First-principles data

| Compound | Space group | System | Theory | Remark | Energy relative to the rock-salt phase [meV/atom] |
|---|---|---|---|---|---|
| SrTe | F-43m | - | DFT-r2SCAN | - | 323.9 |
| B2 SrO | - | - | N12 | - | 395.4 |
| TiN | P63/mmc | started as wurtzite | GFN1-xTB (tight binding) | doubtful: it relaxed to a cell whose proportions differ from the given one's by over 8% | 165.3 |
| CaO | F-43m, cubic | - | RPA@r2SCAN | - | 284.2 |
| B3 MgO | - | - | LAK | doubtful: it includes the strain energy of another functional's geometry | 115.6 |